DFT results

Cd$_6$S$_5$O (#146) by optB88-vdW (remark: doubtful: it includes the strain energy of another functional's geometry) => energy of mixing from CdO and CdS in the P63mc structure 22.63 meV/atom